| crystal | space group | system | theory | remark | result |
|---|---|---|---|---|---|
| cubic BiK<sub>3</sub> | - | - | DFT (LDA) | - | Poisson's ratio (Hill average) 0.276 |
| cubic LaSrRbTeO<sub>6</sub> | F-43m, cubic | biaxially strained by +1.6% in the (111) plane | DFT (PBE) | doubtful: the cells may differ in a second way, such as a distortion that only some of them made, so their differences needn't come from the stated change | volume 16.3 Å³ per atom |
| hexagonal GaInLa | P-6m2, hexagonal | - | SevenNet-0 (machine-learned potential) | - | lowest optical phonon at the zone centre (negative if imaginary) -42.71 cm⁻¹ |
| monoclinic CoPt<sub>2</sub>MnB<sub>2</sub> | Cm, monoclinic | biaxially strained by +1.2% in the (001) plane | DFT (PBEsol) | - | lattice constant a 7.590 Å; lattice constant b 4.567 Å; lattice constant c 5.284 Å; density 13.59 g/cm³; mean distance to the nearest neighbour 2.124 Å; shortest distance from B to its first shell of neighbours 1.936 Å |